Q: What does DFT (r2SCAN) give for the (2-15) surface of Cd8Al8Sb7PTe8 (space group P1)?
A: The specific surface energy is 0.42 J/m².

Task: estimate the DFT (r2SCAN) result for filled skutterudite PrRu₄Sb₁₂(310) surface.
Answer: specific surface energy 1.00 J/m²